First-principles data

Task: estimate the DFT (PBEsol) result for silver bismuth telluride in P4/mmm.
Answer: density of states within about 0.4 eV of the Fermi level 0.463 states/eV per atom and energy relative to the R-3m structure 106.7 meV/atom